First-principles data

Compound	Symmetry	System	Functional	Remark	(+1/0) CTL above the VBM [eV]	(+1/0) CTL below the CBM [eV]
Au2O3	Fdd2	interstitial Li	HSE06	further charges may be stable	2.23	0.28